DFT results

## PmAgBi2 (P4/nmm)
r2SCAN+rVV10 results
average volume per atom: 26.7 Å³/atom

## Pb1 Sn1 Te2 (P4/mmm), interstitial Cd atom (Cdᵢ)
a hydrogen-like model (on r2SCAN+rVV10's band mass) results
remark: a hydrogen-like estimate
depth of the deepest CTL from the closest band edge: 0.00 eV